Calculated properties

Crystal  Space group  Case  Theory  Result
CoFe8  #139  -  PET-OMat-S (machine-learned potential)  shear modulus (Hill average) 84.46 GPa; Young's modulus (Hill average) 210.6 GPa; elastic constant C11 220.8 GPa; elastic constant C12 99.06 GPa; elastic constant C13 97.76 GPa; elastic constant C33 217.9 GPa
CdO4Sn3  #107  under an applied pressure of 6 GPa  HSE06+D3  volume 15.1 Å³/atom
Fe4Pt  I4/m  spins parallel  MGGAC  largest spin moment on one atom 2.899 μB
Au3Mn2  #139  -  revTPSS  net moment 1.67 μB/atom